Computed values

Formula; Symmetry; Case; Method; Result
CuAsO4; C2/c; -; r2SCAN+U; four-phonon contribution to the total scattering rate of heat-carrying phonons at 300 K (BTE, r2SCAN+U) 10.7 %
CuRb3O2; P21/c; -; r2SCAN+U; four-phonon contribution to the total scattering rate of heat-carrying phonons at 300 K (BTE, r2SCAN+U) 18.2 %
CuGd3O6; P-1; temperature: 300, grain: 20; r2SCAN+U; "four-phonon contribution to the total scattering rate of heat-carrying phonons at 300 K (BTE, r2SCAN+U) 12.4 %; phonon mean free path at 50% cumulative lattice thermal conductivity at 300 K (BTE, r2SCAN+U) 19.9 nm"
ZnMg5O6; C2/m; -; r2SCAN+U; four-phonon contribution to the total scattering rate of heat-carrying phonons at 300 K (BTE, r2SCAN+U) 8.0 %